- Mg11La5Co6 (Cmmm): PBE formation energy -0.07 eV per atom
- GeSiS4 (I-4), +3% uniaxial strain along [001], other dimensions held: PBE energy relative to the unstrained cell 2.104 meV/atom, uniaxial stress, positive in tension 1.211 GPa
- K₄CuAlF₈ (C2/m), -1% biaxial strain in the (001) plane: PET-OMat-S (machine-learned potential) volume 16.2 Å³ per atom
- HfZr₂TiN₄ (Pmm2): PET-OMat-S (machine-learned potential) (remark: without LO-TO splitting) highest zone-center phonon frequency 652 cm⁻¹